CsRbSbTl (0 1 0) surface (space group Imm2), film thickness 6.2 Å / r²SCAN+SOC (remark: doubtful: it includes the strain energy of another functional's geometry) / surface energy 0.2 J/m²
Li6S2Se (1 0 1) surface (space group I4/mmm), film thickness 11.9 Å / DFT-HSE06 / computed band gap 4.3 eV